Computed values

Crystal  Case  Method  Remark  Result
the gas-phase oxidative addition Ru(CH2CHCH2)2 + SiH2Cl2 → Ru(CH2CHCH2)2(SiH2Cl)Cl  -  ωB97X-D3(BJ)  a species has a lower, rearranged form  interatomic distance of the former Si–Cl bond in the product 2.60 Å; product Mayer bond order for the broken silicon–chlorine bond 0.30; Ru-Si distance in the product (new bond) 2.34 Å; Mayer bond order (MBO) of the newly formed Ru–Si bond in the product 0.81; Ru-Cl distance in the product (new bond) 2.35 Å; Mayer bond order (MBO) of the newly formed Ru–Cl bond in the product 0.74
transition state of the gas-phase protolysis SiCl(CH3)3 + CH3C(O)OH → Si(CH3)3(OC(CH3)(O)) + HCl  on the singlet surface  ωB97X-D3(BJ)  -  Si-Cl distance (breaking bond) 2.40 Å; Mayer bond order of the breaking Si–Cl bond 0.64; H-O distance (breaking bond) 1.02 Å; Mayer bond order of the breaking H–O bond 0.79; forming Si–O bond length 2.02 Å; MBO of the forming Si–O bond 0.50
reactant complex of the gas-phase ligand exchange Al(CH3)2Cl + Si(CH3)3(N(CH3)2) → Al(N(CH3)2)(CH3)2 + SiCl(CH3)3  calculated as a singlet  ωB97X-D3(BJ)  -  d(Si–Cl) for the bond formed by the reaction 3.60 Å; Si–Cl Mayer BO (bond made in the reaction) 0.04
ligand redistribution SiH3N(CH3)2(g) + SiCl(CH3)3(g) → SiH2ClN(CH3)2(g) + SiH(CH3)3(g)  -  ωB97X-D3(BJ)  -  r(Si–Cl) for the bond formed in the first product 2.07 Å; BO_Mayer(Si–Cl) of the new bond in product 1 1.11; first product's Hirshfeld charge on silicon 0.36 e; length of the newly formed Si–H bond in the second product 1.49 Å; Mayer bond index for the Si-H bond formed in the second product 0.94; Hirshfeld charge on Si in the second product 0.36 e